Computed values

formula & symmetry & theory & shortest N–neighbor distance in the first coordination shell [angstrom] & largest N–ligand distance in the first coordination shell [angstrom] \\
\hline
Al$_2$Ga$_3$In$_3$N$_8$ & Cm, monoclinic & DFT-PBE & 1.873 & 2.199 \\
Sc3Al2InN6 & C2/m & DFT-PBEsol & 2.019 & 2.357 \\
NbTaN$_2$ & C2/m, monoclinic & DFT-PBEsol & 2.179 & 2.210 \\
Ge$_3$Si$_3$N$_8$ & Pm, monoclinic & DFT-PBEsol & 1.731 & 1.869 \\
MoTi$_2$Hf$_3$N$_6$ & Pm, monoclinic & DFT-r2SCAN & 2.016 & 2.327 \\
Nb$_2$TiZr$_3$N$_6$ & Pm, monoclinic & DFT-PBE & 2.150 & 2.373 \\
AlGa$_5$N$_6$ & Cm, monoclinic & DFT-PBE & 1.905 & 1.990 \\
Ta3Nb3CN5 & Cm & DFT-PBEsol & 2.172 & 2.227 \\